First-principles data

r2SCAN gives Na₁₁AgAl₄F₂₄ [R3] an E_f of -3.30 eV per atom.